DFT results

As1 Cu2 Ni1 O6 [C2/c, monoclinic] by r2SCAN+U => first-neighbor distance r(As–O) 1.72 Å, first-neighbor distance r(Ni–O) 1.88 Å, first-neighbor distance r(Cu–O) 1.92 Å